Computed values

[ωB97M-V//r2SCAN+rVV10] fluorinated β-Ga2O3(010) with 11.6×10¹⁴ F/cm², reaction Ga(NH3)2* + 3 F* → Ga vacancy + GaF3(NH3)2(g) at a top Ga atom (originally bonded to 3 F and 2 O), surface area of 1.37 nm² per cell (remark: not checked against measurements; a state may be metastable; the surface is metastable, as it has a lower form): E_des of the etch product = 4.65 eV
[rev-vdW-DF2] the reaction CH3CC* → CH2CC* + H* on Ni-terminated δ-Ni2Si(100) (axes b < a < c) (remark: not checked against measurements): reaction energy relative to isolated adsorbed species, without coadsorbate interactions = 0.46 eV
[ωB97M-V//ωB97X-D3(BJ)] gaseous In(MeCp)Me, name: methyl(methylcyclopentadienyl)indium: weight of C-centered 2p orbitals in the vertical-ionization hole orbital = 41 %, weight of In-centered 5s orbitals in the vertical-ionization hole orbital = 34 %, weight of In-centered 5p orbitals in the vertical-ionization hole orbital = 17 %, rms radius of the hole orbital for vertical ionization = 2.3 Å
[scalar-relativistic ωB97M-V] isolated neutral N–Rh diatomic system, CM-frame energies, classical scattering off the repulsive wall of the lowest electronic state found (remark: not checked against measurements): diffusion cross section at 100 eV = 2.36 Å², diffusion cross section at 300 eV = 1.49 Å², diffusion cross section at 1000 eV = 0.761 Å², diffusion cross section at 3000 eV = 0.341 Å²
[r2SCAN meta-GGA] nitrogen incorporated in place of oxygen in the amorphous InGaZnO4 network, charge -1, as a nitride ion, with N bonded to Ga at 1.86 Å, Ga at 1.87 Å, In at 2.16 Å (remark: a learned potential made the glass): largest harmonic vibrational wavenumber with only the defect atoms free to move = 722 cm-1, net Bader charge of that nitrogen atom = -1.57 e
[B2GP-PLYP-D3(BJ)//ωB97X-D3(BJ)] gaseous SeCl(OMe), name: chloro(methoxo)selenium (remark: not checked against measurements): first vertical ionization energy = 8.95 eV, IP_ad = 8.62 eV, EA (vertical) = 0.08 eV, adiabatic electron affinity (AEA) = 1.72 eV, vertical detachment energy (VDE) of the anion = 3.44 eV
[r2SCAN meta-GGA] tetragonal (P42/nmc) ZrO2 with Ce on 6.25% of the cation sites, clamped to the polar phase's (111) plane at -2% biaxial strain, in its own lowest orientation, one quasi-random Zr30Ce2O64 cell (remark: the same calculation in r2SCAN+rVV10 missed its lab check; the tetragonal cell has distorted in this method): energy relative to the polar orthorhombic Pca2_1 film = -2.5 meV per formula unit
[PBE0-D3(BJ)//ωB97X-D3(BJ)] the gas-phase dissociative ionization e⁻ + Ti(NMe2)(OH)3 → Ti(NMe2)(OH)2⁺ + OH + 2 e⁻ (remark: not checked against measurements): reaction threshold energy from thermochemistry at 0 K = 10.98 eV
[HSE06 ΔSCF on r2SCAN+rVV10 geometries] Si(100)-(2×1):H with H–Si–Si–H dimers, C atom (in CH3; bonded to 3 H, and to Si of the surface; one of 2 alike) of reacted InMe3 (split into CH3In (on Si) and 2 × CH3 (on Si)), at a coverage of 0.85/nm² (remark: not checked against measurements; other products may be lower): C 1s core-electron binding energy shift (ΔCEBE) from C attached to 3 H and one In in gaseous Me3In = -0.45 eV
[r2SCAN+rVV10] amorphous SiO2 with 4.1 OH/nm², reaction O-H* + Ru(acac)3 → O-Ru(acac)2* + Hacac (Ru(acac)3 = tris(acetylacetonato)ruthenium) at a full inhibitor layer of acetic acid (bound by AcOH + OH* → C2H3O2* + H2O; 3.4 per nm²), A = 1.45 nm² per cell (remark: not checked against measurements; an unconfirmed saddle; one patch of a glass that a learned potential made; the slab has a lower form): TS energy relative to separated reactants = 1.11 eV
[optB88-vdW//rev-vdW-DF2] fragmentation of surface-bound Mo(CH3C(CH2)(CH3)N) into adsorbed atomic molybdenum and adsorbed CH3C(CH2)(CH3)N on the silicon-terminated Mo5Si3(110) facet (remark: this method puts whole depositions too far uphill): reaction energy relative to isolated adsorbed species, without coadsorbate interactions = 0.40 eV
[binary-encounter-Bethe (BEB) theory on Hartree-Fock orbitals with an ωB97M-V threshold] gaseous In(dmp), name: (3-dimethylaminopropyl)indium (remark: not checked against measurements): peak electron-impact total ionization cross section (TICS) = 20.0 Å², E(σ_max) for electron-impact ionization = 72 eV